Computed values

Formula	System	Functional	Remark	Site-averaged initial-state O 1s CLBE shift relative to the same sites without the defect [eV]
amorphous In-Ga mixed oxide with a molar In-to-Ga ratio of 2:1	11 O atoms (those within 4 Å of the defect) at interstitial H (charge -1; as H on metal; nearest metals Ga at 1.7 Å, In at 1.9 Å, In at 2.9 Å, In at 3.2 Å and Ga at 3.6 Å)	DFT-r2SCAN	not checked against measurements; a learned potential made the glass; usually not the lowest form at this charge; without the cell's charged background, about 0.2 eV higher per unit of positive charge	-0.07